Simulation summary

With rev-vdW-DF2, we obtain for the reaction Ni(iPr-amd)2(g) + 2 SiH3N(CH3)2(g) → NiSi2(s) + 2 CH3CH(CH3)NC(CH3)NC(CH3)CH3(g) + 2 CH3NCH2(g) + 5 H2(g) (iPr-amd: N,N'-diisopropylacetamidinate) (remark: this method missed its lab check, putting depositions too far uphill) an electronic contribution to the reaction energy of 2.33 eV, a Gibbs free energy change at 200 °C for gaseous reactants and products each at 1 bar of -2.43 eV, a Gibbs free energy change at 300 °C for gaseous reactants and products each at 1 bar of -3.25 eV and a Gibbs free energy change at 400 °C for gaseous reactants and products each at 1 bar of -4.08 eV.

Calculations on the aqueous-phase reaction between CH₃C(O)OOH and Si(OH)₃(CH₂SiH₃) forming CH₃COOH and Si(OH)₃(OCH₂SiH₃) (undissociated species, c = 1 mol/L, pure H2O as implicit solvent only) with PBE0-D3(BJ)/SMD//B3LYP-D4 (remark: checked against only a few measurements) yield a ΔG_rxn at 25 °C of -300.4 kJ mol⁻¹.

With LAK on r²SCAN geometries, we obtain for an O atom (bonded to 4 In; 3.07 Å from the defect) at interstitial H (charge -1; as H on metal; nearest metals In at 1.9 Å, In at 2.2 Å, In at 2.5 Å, In at 3.4 Å and In at 3.6 Å) in amorphous InGaZnO_x (In/Ga/Zn molar ratio 10/1/1) (remark: such values missed their lab check; a learned potential made the glass; usually not the lowest form at this charge; includes a lasting rearrangement of the glass; the sign means little, as η is near 1) a ¹⁷O C_Q of 1.89 MHz.

Calculations on an ordered alloy with C on 1 of 8 Al sites in AlN in P63mc (wurtzite structure, neutral Al7CN8 cell of symmetry P3m1, in tension along [0001], other stresses relaxed) with r2SCAN (remark: run without spin, though a magnetic state lies lower at the highest stress; on a k-mesh that may miss the band edges) yield a calculated band gap at 8.1% tensile strain (highest occupied to lowest unoccupied level, zero if the solute adds carriers) of 0.00 eV and a calculated band gap at 8.4% tensile strain (highest occupied to lowest unoccupied level, zero if the solute adds carriers) of 0.00 eV.

Calculations on an inhibitor layer of diethyl sulfide (bound by Et2S → C2H5S* + C2H5*) on pristine TiN(100) (inhibitor coverage 0.6 nm⁻² (molecules), 1.78 nm² cell) with r²SCAN+rVV10 yield a work function of 3.27 eV.

Calculations on the reaction MoCl5 → MoCl4* + Cl* at a full inhibitor layer of trimethoxy(propyl)silane (bound by Si(nPr)(OMe)3 → SiC5H13O2* + CH3O*; 1.3 per nm²) on bare C54-TiSi₂(001) slab (A = 1.57 nm² per cell) with rev-vdW-DF2//r²SCAN+rVV10 (remark: not checked against measurements; an unconfirmed saddle; its electronic state is in doubt; other bonds change too; the inhibitors move aside, over an unknown barrier; the slab has a lower form) yield an activation energy from the adsorbed state of 0.06 eV.

Calculations on Zn/Si co-substituted wurtzite AlN with cation-site fractions of 8.33% Zn and 8.33% Si ((0001) film under +3% biaxial strain, one quasirandom Al₄₀Zn₄Si₄N₄₈ supercell, lowest of the unconstrained polarization-reversal paths found, 48 f.u. reversed) with HSE06 on r²SCAN+rVV10 geometries (remark: not checked against measurements) yield a switching barrier E_b of 75.3 meV per formula unit.

With r²SCAN+rVV10, we obtain for tricarbonyl(trimethylenemethane)ruthenium adsorbed on a full inhibitor layer of butanal (bound by butanal → C4H8O*; 0.9 per nm²) on amorphous Si₃N₄ with 4.3 NH₂ and 4.3 NH per 100 Å² of surface (A = 1.16 nm² per cell) (remark: not checked against measurements; one patch of a glass that a learned potential made; the slab has a lower form) a molecular ΔE_ads (negative for binding) of -0.76 eV.

With r²SCAN+rVV10, we obtain for a C atom (bonded to 3 H and C; one of 4 alike) of intact adsorbed SiH2(NEt2)2 on adsorbate-free CoSi₂(111) cut to expose an intact Si-Co-Si sandwich layer (surface coverage 0.91 nm⁻²) (remark: partly dissociated, with a bond stretched by over 18%; at best metastable, as a reacted form is lower) a d(C–H) of 1.09 Å, a d_C-C of 1.51 Å and a vertical position with respect to the top non-H surface atom prior to adsorption of 3.0 Å.

With r²SCAN+rVV10, we obtain for the band of the N-N stretch of NH2 bonded to Hf and N (mixed with the wag of NH2 bonded to Hf and N; one mode per cell) at the reacting site after the step O-HfCl3* + N2H4 → O-HfCl2(NHNH2)* + HCl (earlier: HfCl4 binds at O-H and loses Cl as HCl) on α-cristobalite SiO2(101) with 4.9 single silanols per nm² (1.6 nm² cell) (remark: not checked against measurements; the product may have lower forms) an infrared band strength per cell for out-of-plane polarisation of 0.5 km/mol.

With transition-state theory on r²SCAN+rVV10 (no better than guessing on published processes), we obtain for the initial uptake of Mo(C6H6)2 with no inhibitor on clean (110) surface of molybdenum in comparison with amorphous HfO₂ bearing 6.7 OH per square nanometer (precursor supplied at 10 Pa) (remark: this method missed its lab check on sticking probabilities; first steps on ideal surfaces, not a film's selectivity; one patch of a glass that a learned potential made; this approach missed its lab check on selectivity; uptake on HfO2 is rough; uptake on Mo(110) may be too high) a log10 of the uptake rate ratio of Mo(110) to HfO₂ at 250 °C of 9.5 and a log10 of the uptake rate ratio of Mo(110) to HfO₂ at 350 °C of 8.6.

With r2SCAN, we obtain for an O vacancy near the interface of SiO2 on the polar faces of 4H-SiC (model 3) (1.7 Å into the amorphous SiO2 from interface 2, the C face, (000-1), of 4H-SiC against SiO2, at a site bonded to 2 Si) (remark: one site in one model; shallow levels aren't counted) a lowest-energy charge state throughout the 4H-SiC gap of 0.00 e.

With harmonic transition-state theory on r²SCAN+rVV10//rev-vdW-DF2, we obtain for the reaction SiCl3F* → SiCl2F* + Cl* on Si-terminated hexagonal MoSi2(10-11) (remark: the same calculation in rev-vdW-DF2 missed its lab check on barriers) a log10 k_fwd (s⁻¹) at 200 °C of 2.7, a log10 k_fwd (s⁻¹) at 300 °C of 4.3, a log10 k_fwd (s⁻¹) at 400 °C of 5.5, a base-10 logarithm of the per-site reverse rate constant in s⁻¹ at 300 °C and unit coverages of -3.1 and a log10 of the reactive sticking coefficient at 300 °C of -8.5.

Calculations on the added Ag atom (originally bonded to 3 Ag) carrying 1 I on adatom-bearing Ag(111) (surface area of 1.80 nm² per cell) with r²SCAN+rVV10 yield a Bader atomic charge of Ag of 0.15 e, an outward displacement Δz of the silver atom of -0.02 Å, a shortest Ag–surface bond length of 2.69 Å and a number of bonds still linking the Ag atom to the surface of 3.

With PBEsol, we obtain for the band of the wag of SiH2 bonded to Cl and Si (one mode per cell) at the reacting site after the step SiH2Cl2(g) → SiH2Cl* + Cl* (at two bonded surface atoms (bare Si and bare Si)) on H/Si(110) (H-capped everywhere but the reacting site) (in-plane cell area of 1.3 nm²) (remark: the product may have lower forms) a harm. freq. of 756 cm^-1.

With r²SCAN-D4//ωB97X-D3(BJ), we obtain for the gas-phase dissociation NEt2 → CH3CHNCH2CH3 + H (parent molecule: diethylaminyl radical) (remark: not checked against measurements) a bond dissociation energy at 0 K of 1.43 eV.

With r2SCAN, we obtain for interstitial H in V2AlC in P63/mmc (most stable site, H next to 3 V and 3 Al and 1 C) a shortest hydrogen-vanadium distance of 1.93 Å, a shortest hydrogen-aluminum distance of 2.10 Å, a shortest hydrogen-carbon distance of 2.21 Å and a separation of the hydrogen atom from the closest ideal H-neighboring vanadium lattice site of 1.95 Å.

Calculations on gallium(III) nitride in P6₃mc, No. 186 (wurtzite-type, equal biaxial tensile strain parallel to (0001), out-of-plane lattice parameter optimized) with RPBE yield an in-plane Cauchy stress (σ_1 + σ_2)/2 under 12% biaxial strain of 25.7 GPa, an in-plane Cauchy stress (σ_1 + σ_2)/2 under 14% biaxial strain of 26.9 GPa, an in-plane Cauchy stress (σ_1 + σ_2)/2 under 16% biaxial strain of 27.4 GPa, an in-plane Cauchy stress (σ_1 + σ_2)/2 under 17% biaxial strain of 27.4 GPa and an in-plane Cauchy stress (σ_1 + σ_2)/2 under 18% biaxial strain of 17.3 GPa.

Calculations on Br transfer from adsorbed Al(CH₃CH(CH₂)CH₃)Br to the Al-terminated γ-TiAl(110) surface leaving adsorbed Al(CH₃CH(CH₂)CH₃) with optB88-vdW//rev-vdW-DF2 (remark: the same calculation in rev-vdW-DF2 missed its lab check) yield an energy barrier for the surface reaction from the adsorbed initial state of 0.09 eV.

With rev-vdW-DF2 with spin-orbit coupling, we obtain for a stack of α-In2Se3-type In2S3 (fourfold side down), α-In2Se3-type In2S3 (fourfold side down) and α-In2Se3-type In2S3 (fourfold side up) (bottom to top) in AbBcA BcCaB CbAaC stacking (stacking notation starts at the bottom, capitals mark anions) (remark: not checked against measurements; rough, as the gap is nearly or fully closed; a negative gap means that bands overlap) a calculated E_gap of -0.04 eV.

With a collision-limit estimate on ωB97M-V//PBE0-D3(BJ), we obtain for the gas-phase reaction ScCp2(CF3) → ScCp2 + CF3 (remark: not checked against measurements) an upper-bound log10 k(p→∞) at 200 °C, with k in s⁻¹ of -17.0, an upper-bound log10 k(p→∞) at 300 °C, with k in s⁻¹ of -10.8 and an upper-bound log10 k(p→∞) at 400 °C, with k in s⁻¹ of -6.4.

With PBE0-D3(BJ)//ωB97X-D3(BJ), we obtain for the gas-phase dissociative ionization e⁻ + GeMeF2 → GeF2⁺ + CH3 + 2 e⁻ (remark: not checked against measurements) a thermochemical threshold E_th(0 K) of 12.50 eV.

With ωB97M-V//ωB97X-D3(BJ), we obtain for the gas-phase dissociation Ru(dmae)⁺ → Ru + dmae⁺ (rearranged) (dmae: 2-dimethylaminoethoxo) (remark: not checked against measurements; an atom's spin-orbit lowering may be too small) a dissociation energy (T = 0 K) of 2.53 eV.

With binary-encounter-Bethe (BEB) theory on Hartree-Fock orbitals with an ωB97M-V threshold, we obtain for gaseous Ag(O2CH) (name: (formato)silver) (remark: not checked against measurements; Hartree-Fock's electronic state may differ from DFT's) an electron-impact total ionization cross section (TICS) at 70 eV of 9.80 Å², an electron-impact total ionization cross section (TICS) at 100 eV of 10.0 Å², an electron-impact total ionization cross section (TICS) at 200 eV of 8.67 Å², an electron-impact total ionization cross section (TICS) at 500 eV of 5.50 Å² and an electron-impact total ionization cross section (TICS) at 1000 eV of 3.44 Å².